Simulation summary

Task: estimate the r²SCAN result for MnSb2S4 in Pnma.
Answer: density-of-states mass of conduction electrons 0.88 m₀, effective density of states in the conduction band at room temperature 2.1e+19 cm⁻³, energy difference from the first conduction band to the next with the same spin 0.01 eV, effective mass of a hole (m*h) 1.7 m₀, hole DOS effective mass 2.3 m₀ and effective DOS Nv (T = 300 K) 8.5e+19 cm⁻³

Task: estimate the r2SCAN+U result for Mn2Ti3NbP6O24 in #146.
Answer: density-of-states mass of conduction electrons 18 m₀, effective density of states in the conduction band at room temperature 2e+21 cm⁻³, energy difference from the first conduction band to the next with the same spin 0.18 eV, effective mass of a hole (m*h) 21 m₀, hole DOS effective mass 9.1 m₀ and effective DOS Nv (T = 300 K) 6.9e+20 cm⁻³

Task: estimate the r²SCAN result for ScBa2AsO6 in #225.
Answer: density-of-states mass of conduction electrons 1.2 m₀, effective density of states in the conduction band at room temperature 3.3e+19 cm⁻³, energy offset of the second conduction band from the first 1.20 eV, effective mass of a hole (m*h) 2.1 m₀, hole DOS effective mass 7.0 m₀ and effective DOS Nv (T = 300 K) 4.7e+20 cm⁻³

Q: What does r2SCAN+rVV10 give for IrSe2F in R3m?
A: The density-of-states mass of conduction electrons is 5.6 m₀, the effective density of states in the conduction band at room temperature is 3.3e+20 cm⁻³, the energy offset of the second conduction band from the first is 1.29 eV, the effective mass of a hole (m*h) is 1.7 m₀, the hole DOS effective mass is 6.5 m₀ and the effective DOS Nv (T = 300 K) is 4.1e+20 cm⁻³.

Task: estimate the r²SCAN result for ordered Ta0.5Nb1.5P3O12 in #146.
Answer: density-of-states mass of conduction electrons 10 m₀, effective density of states in the conduction band at room temperature 8.5e+20 cm⁻³, energy difference from the first conduction band to the next with the same spin 0.00 eV, E_CBM(opposite spin) − E_CBM 0.31 eV, effective mass of a hole (m*h) 18 m₀ and hole DOS effective mass 7.2 m₀

Task: estimate the r2SCAN+rVV10 result for RaSr2Po3 in P-3m1.
Answer: density-of-states mass of conduction electrons 0.92 m₀, effective density of states in the conduction band at room temperature 2.2e+19 cm⁻³, energy offset of the second conduction band from the first 1.22 eV, effective mass of a hole (m*h) 0.62 m₀, hole DOS effective mass 0.73 m₀ and effective DOS Nv (T = 300 K) 1.6e+19 cm⁻³

Task: estimate the r²SCAN result for InSm3S6 in #58.
Answer: density-of-states mass of conduction electrons 0.65 m₀, effective density of states in the conduction band at room temperature 1.3e+19 cm⁻³, energy offset of the second conduction band from the first 0.00 eV, effective mass of a hole (m*h) 1.6 m₀, hole DOS effective mass 3.1 m₀ and effective DOS Nv (T = 300 K) 1.4e+20 cm⁻³

Task: estimate the r2SCAN+U+rVV10 result for TiPb2KBr8 in #2.
Answer: density-of-states mass of conduction electrons 2.5 m₀, effective density of states in the conduction band at room temperature 9.7e+19 cm⁻³, energy difference from the first conduction band to the next with the same spin 0.04 eV, E_CBM(opposite spin) − E_CBM 0.49 eV, effective mass of a hole (m*h) 7.1 m₀ and hole DOS effective mass 5.8 m₀

Task: estimate the r2SCAN+rVV10 result for ZnRbBr3 in #36.
Answer: density-of-states mass of conduction electrons 0.35 m₀, effective density of states in the conduction band at room temperature 5.2e+18 cm⁻³, energy offset of the second conduction band from the first 0.75 eV, effective mass of a hole (m*h) 2.1 m₀, hole DOS effective mass 3.8 m₀ and effective DOS Nv (T = 300 K) 1.9e+20 cm⁻³

Task: estimate the r²SCAN result for Hg1212 in #123.
Answer: density-of-states mass of conduction electrons 2.1 m₀, effective density of states in the conduction band at room temperature 7.7e+19 cm⁻³, energy difference from the first conduction band to the next with the same spin 0.00 eV, effective mass of a hole (m*h) 0.48 m₀, hole DOS effective mass 2.7 m₀ and effective DOS Nv (T = 300 K) 1.1e+20 cm⁻³

Task: estimate the r2SCAN+rVV10 result for CsNaZrSe3 in Cmcm.
Answer: density-of-states mass of conduction electrons 1.1 m₀, effective density of states in the conduction band at room temperature 2.8e+19 cm⁻³, energy offset of the second conduction band from the first 0.92 eV, effective mass of a hole (m*h) 1.1 m₀, hole DOS effective mass 2.7 m₀ and effective DOS Nv (T = 300 K) 1.1e+20 cm⁻³

Task: estimate the r2SCAN+U result for CrLaF7 in #14.
Answer: density-of-states mass of conduction electrons 17 m₀, effective density of states in the conduction band at room temperature 1.8e+21 cm⁻³, energy difference from the first conduction band to the next with the same spin 0.00 eV, E_CBM(opposite spin) − E_CBM 1.48 eV, effective mass of a hole (m*h) 18 m₀ and hole DOS effective mass 13 m₀

Q: What does r2SCAN+rVV10 give for C21H36O8 in #1?
A: The density-of-states mass of conduction electrons is 9.6 m₀, the effective density of states in the conduction band at room temperature is 7.5e+20 cm⁻³, the energy offset of the second conduction band from the first is 0.16 eV, the hole DOS effective mass is 18 m₀, the effective DOS Nv (T = 300 K) is 1.9e+21 cm⁻³ and the energy separation between the two highest valence bands is 0.41 eV.

Q: What does r²SCAN give for GaZn2NaO4 in #121?
A: The density-of-states mass of conduction electrons is 0.28 m₀, the effective density of states in the conduction band at room temperature is 3.6e+18 cm⁻³, the energy offset of the second conduction band from the first is 4.25 eV, the effective mass of a hole (m*h) is 1.5 m₀, the hole DOS effective mass is 1.5 m₀ and the effective DOS Nv (T = 300 K) is 4.7e+19 cm⁻³.

Task: estimate the r2SCAN+rVV10 result for C16H10CoN12 in #12.
Answer: density-of-states mass of conduction electrons 17 m₀, effective density of states in the conduction band at room temperature 1.7e+21 cm⁻³, energy difference from the first conduction band to the next with the same spin 0.99 eV, hole DOS effective mass 15 m₀, effective DOS Nv (T = 300 K) 1.4e+21 cm⁻³ and separation of the two highest valence bands in the VBM spin channel 0.06 eV

Task: estimate the r²SCAN result for HgBiKF6 in #163.
Answer: density-of-states mass of conduction electrons 13 m₀, effective density of states in the conduction band at room temperature 1.1e+21 cm⁻³, energy offset of the second conduction band from the first 0.00 eV, effective mass of a hole (m*h) 8.9 m₀, hole DOS effective mass 19 m₀ and effective DOS Nv (T = 300 K) 2.2e+21 cm⁻³

Task: estimate the r2SCAN+U+rVV10 result for Cs2SnVCl6 in Fm-3m.
Answer: density-of-states mass of conduction electrons 4.9 m₀, effective density of states in the conduction band at room temperature 2.8e+20 cm⁻³, energy difference from the first conduction band to the next with the same spin 0.00 eV, effective mass of a hole (m*h) 19 m₀, hole DOS effective mass 20 m₀ and effective DOS Nv (T = 300 K) 2.2e+21 cm⁻³

Q: What does r2SCAN+U give for Fe4O3F5 in Pc?
A: The density-of-states mass of conduction electrons is 32 m₀, the effective density of states in the conduction band at room temperature is 4.6e+21 cm⁻³, the energy difference from the first conduction band to the next with the same spin is 0.19 eV, the hole DOS effective mass is 22 m₀, the effective DOS Nv (T = 300 K) is 2.5e+21 cm⁻³ and the separation of the two highest valence bands in the VBM spin channel is 1.15 eV.

Task: estimate the r²SCAN result for SmPmO2Cl2 in #99.
Answer: density-of-states mass of conduction electrons 0.52 m₀, effective density of states in the conduction band at room temperature 9.5e+18 cm⁻³, energy offset of the second conduction band from the first 0.38 eV, effective mass of a hole (m*h) 2.1 m₀, hole DOS effective mass 8.9 m₀ and effective DOS Nv (T = 300 K) 6.7e+20 cm⁻³

Task: estimate the r2SCAN+rVV10 result for zinc indium selenide in #160.
Answer: density-of-states mass of conduction electrons 0.095 m₀, effective density of states in the conduction band at room temperature 7.3e+17 cm⁻³, energy offset of the second conduction band from the first 1.35 eV, effective mass of a hole (m*h) 0.75 m₀, hole DOS effective mass 2.2 m₀ and effective DOS Nv (T = 300 K) 8e+19 cm⁻³

Task: estimate the r2SCAN+rVV10 result for Na2ZnGeSe4 in I-4.
Answer: density-of-states mass of conduction electrons 0.27 m₀, effective density of states in the conduction band at room temperature 3.6e+18 cm⁻³, energy offset of the second conduction band from the first 1.46 eV, effective mass of a hole (m*h) 0.66 m₀, hole DOS effective mass 0.69 m₀ and effective DOS Nv (T = 300 K) 1.4e+19 cm⁻³

Task: estimate the r2SCAN+U result for Ba2ScUO6 in Fm-3m.
Answer: density-of-states mass of conduction electrons 10 m₀, effective density of states in the conduction band at room temperature 8.5e+20 cm⁻³, energy difference from the first conduction band to the next with the same spin 0.00 eV, hole DOS effective mass 35 m₀, effective DOS Nv (T = 300 K) 5.3e+21 cm⁻³ and separation of the two highest valence bands in the VBM spin channel 1.26 eV

Task: estimate the r2SCAN+rVV10 result for Ba3SiAs4 in #62.
Answer: density-of-states mass of conduction electrons 3.1 m₀, effective density of states in the conduction band at room temperature 1.3e+20 cm⁻³, energy offset of the second conduction band from the first 0.00 eV, effective mass of a hole (m*h) 1.6 m₀, hole DOS effective mass 3.6 m₀ and effective DOS Nv (T = 300 K) 1.7e+20 cm⁻³

Q: What does r2SCAN+U give for K3Na3CoF8 in R-3m?
A: The density-of-states mass of conduction electrons is 13 m₀, the effective density of states in the conduction band at room temperature is 1.2e+21 cm⁻³, the energy difference from the first conduction band to the next with the same spin is 0.38 eV, the E_CBM(opposite spin) − E_CBM is 0.27 eV, the hole DOS effective mass is 27 m₀ and the effective DOS Nv (T = 300 K) is 3.6e+21 cm⁻³.